First-principles data

Formula	System	Theory	Remark	Result
wz-GaN with a cation-site Er concentration of 16.7%	stress-free, one quasi-random Ga40Er8N48 cell, uniform polarization reversal through the layered hexagonal structure	HSE06 on r2SCAN+rVV10 geometries	not checked against measurements	ferroelectric switching barrier 363.4 meV per formula unit
Pca2_1 Hf0.5Zr0.5O2:V with 12.5% V and 3.12% charge-compensating vacancies, both on the cation sublattice	stress-free, one quasi-random Zr14Hf13V4O64 cell, uniform polarization reversal with the polar and spacer layers swapping roles	r2SCAN+rVV10	not checked against measurements	ferroelectric switching barrier 40.3 meV per formula unit; E_reversed − E_initial (dopants fixed in place) 32.4 meV per formula unit; Ps along c (ΔP/2) 41.2 μC/cm2